Simulation summary

OFR2 gives AlIr₂Ti (space group I4/mmm) a density of states within about 0.2 eV of the Fermi level of 0.234 states/eV per atom and a mean Fermi velocity of 7.176 10⁵ m/s.